Computed values

Task: estimate the HSE06+SOC result for electrons in Re2SbO6 (C2/c).
Answer: highest power factor over relaxation time (600 K) 0.44 ×10¹⁰ W/(m K² s)

Q: What does HSE06+SOC give for p-type carriers in Al5Mo (P6322)?
A: The highest power factor over relaxation time (600 K) is 0.77 ×10¹⁰ W/(m K² s) and the highest power factor over relaxation time (900 K) is 0.94 ×10¹⁰ W/(m K² s).

Task: estimate the HSE06+SOC result for p-type carriers in Ba2Si (Pnma).
Answer: highest power factor over relaxation time (600 K) 20 ×10¹⁰ W/(m K² s) and highest power factor over relaxation time (900 K) 31 ×10¹⁰ W/(m K² s)

Task: estimate the r²SCAN+SOC result for holes in Ba2HfSe4 (I4/mmm) (remark: The undoped crystal's own electrons and holes change the coefficient by 10 μV/K or more up to 10¹⁸ per cm³ at 600 K and up to 10¹⁹ at 900 K, and the second set's often at heavier doping and lower temperature too. Those values, of which some even have their sign reversed, hang on the gap, and on giving electrons and holes the same relaxation time. r2SCAN usually makes a gap too narrow. HSE06 gives these bands a gap of 1.12 eV).
Answer: highest power factor over relaxation time (with a coefficient of at least 100 microvolt per K, 300 K) 17 ×10¹⁰ W/(m K² s)

Task: estimate the HSE06+SOC result for electrons in SnGeTe2 (Pnma).
Answer: highest power factor over relaxation time (300 K) 8.7 ×10¹⁰ W/(m K² s), highest power factor over relaxation time (600 K) 29 ×10¹⁰ W/(m K² s) and highest power factor over relaxation time (900 K) 54 ×10¹⁰ W/(m K² s)

Task: estimate the r²SCAN+SOC result for holes in In4GeS4 (Pa-3).
Answer: highest power factor over relaxation time (300 K) 8.9 ×10¹⁰ W/(m K² s), highest power factor over relaxation time (600 K) 15 ×10¹⁰ W/(m K² s) and highest power factor over relaxation time (900 K) 17 ×10¹⁰ W/(m K² s)

Task: estimate the HSE06+SOC result for p-type carriers in ordered Bi2Se2.5S0.5 (C2/m).
Answer: highest power factor over relaxation time (300 K) 18 ×10¹⁰ W/(m K² s) and highest power factor over relaxation time (600 K) 31 ×10¹⁰ W/(m K² s)

Task: estimate the HSE06+SOC result for p-type carriers in AlBiBaS4 (P21/m).
Answer: highest power factor over relaxation time (600 K) 38 ×10¹⁰ W/(m K² s) and highest power factor over relaxation time (900 K) 46 ×10¹⁰ W/(m K² s)

Q: What does HSE06+SOC give for electrons in Hg2GeSiAs4 (I-4)?
A: The highest power factor over relaxation time (with a coefficient of at least 100 microvolt per K, 600 K) is 1.4 ×10¹⁰ W/(m K² s) and the highest power factor over relaxation time (with a coefficient of at least 100 microvolt per K, 900 K) is 2.7 ×10¹⁰ W/(m K² s).

Task: estimate the r²SCAN+SOC result for electron transport in H-type La2Si2O7 (remark: The electrons are so heavy that they may hop rather than move in bands, which the calculation assumes).
Answer: highest power factor over relaxation time (600 K) 0.53 ×10¹⁰ W/(m K² s) and highest power factor over relaxation time (900 K) 0.44 ×10¹⁰ W/(m K² s)

Task: estimate the HSE06+SOC result for electron transport in PtPd2MgO6 (Cmmm).
Answer: highest power factor over relaxation time (300 K) 18 ×10¹⁰ W/(m K² s), highest power factor over relaxation time (600 K) 41 ×10¹⁰ W/(m K² s) and highest power factor over relaxation time (900 K) 57 ×10¹⁰ W/(m K² s)

Task: estimate the HSE06+SOC result for holes in Cs3BP2 (C2/c).
Answer: highest power factor over relaxation time (600 K) 16 ×10¹⁰ W/(m K² s) and highest power factor over relaxation time (900 K) 17 ×10¹⁰ W/(m K² s)

Q: What does HSE06+SOC give for holes in CuCd2GaSe4 (I-42m)?
A: The highest power factor over relaxation time (with a coefficient of at least 100 microvolt per K, 300 K) is 7.3 ×10¹⁰ W/(m K² s).

Task: estimate the HSE06+SOC result for p-type carriers in Bi2CaBa2 (Cmc21).
Answer: highest power factor over relaxation time (with a coefficient of at least 100 microvolt per K, 300 K) 4.2 ×10¹⁰ W/(m K² s)

Task: estimate the HSE06+SOC result for p-type carriers in Zn3As2O8 (P21/c).
Answer: highest power factor over relaxation time (900 K) 15 ×10¹⁰ W/(m K² s)

Task: estimate the r²SCAN+SOC result for p-type carriers in SrRbPO4 (Pnma).
Answer: highest power factor over relaxation time (600 K) 17 ×10¹⁰ W/(m K² s) and highest power factor over relaxation time (900 K) 18 ×10¹⁰ W/(m K² s)

Q: What does HSE06+SOC give for p-type carriers in LSO (Lu2SiO5)?
A: The highest power factor over relaxation time (900 K) is 17 ×10¹⁰ W/(m K² s).

Q: What does HSE06+SOC give for p-type carriers in 6H-ZnSe (P63mc)?
A: The highest power factor over relaxation time (300 K) is 5.5 ×10¹⁰ W/(m K² s), the highest power factor over relaxation time (600 K) is 13 ×10¹⁰ W/(m K² s) and the highest power factor over relaxation time (900 K) is 26 ×10¹⁰ W/(m K² s).

Q: What does r²SCAN+SOC give for electron transport in Bi2GeO5 (C2/c)?
A: The highest power factor over relaxation time (600 K) is 11 ×10¹⁰ W/(m K² s) and the highest power factor over relaxation time (900 K) is 13 ×10¹⁰ W/(m K² s).

Task: estimate the r²SCAN+SOC result for holes in La2SiO5 (C2/c) (remark: The holes are so heavy that they may hop rather than move in bands, which the calculation assumes).
Answer: highest power factor over relaxation time (300 K) 6.5 ×10¹⁰ W/(m K² s), highest power factor over relaxation time (600 K) 8.0 ×10¹⁰ W/(m K² s) and highest power factor over relaxation time (900 K) 8.5 ×10¹⁰ W/(m K² s)

Task: estimate the r²SCAN+SOC result for p-type carriers in Bi2Sr6O11 (P1).
Answer: highest power factor over relaxation time (300 K) 7.1 ×10¹⁰ W/(m K² s), highest power factor over relaxation time (600 K) 6.1 ×10¹⁰ W/(m K² s) and highest power factor over relaxation time (900 K) 5.1 ×10¹⁰ W/(m K² s)

Q: What does HSE06+SOC give for p-type carriers in CuLuS2 (P3m1)?
A: The highest power factor over relaxation time (300 K) is 13 ×10¹⁰ W/(m K² s), the highest power factor over relaxation time (600 K) is 37 ×10¹⁰ W/(m K² s) and the highest power factor over relaxation time (900 K) is 66 ×10¹⁰ W/(m K² s).

Task: estimate the r²SCAN+SOC result for p-type carriers in W2GaLiO8 (P2/c) (remark: The holes are so heavy that they may hop rather than move in bands, which the calculation assumes).
Answer: highest power factor over relaxation time (600 K) 22 ×10¹⁰ W/(m K² s) and highest power factor over relaxation time (900 K) 21 ×10¹⁰ W/(m K² s)

Q: What does HSE06+SOC give for electron transport in SiC (P63mc)?
A: The highest power factor over relaxation time (300 K) is 9.3 ×10¹⁰ W/(m K² s), the highest power factor over relaxation time (600 K) is 28 ×10¹⁰ W/(m K² s) and the highest power factor over relaxation time (900 K) is 49 ×10¹⁰ W/(m K² s).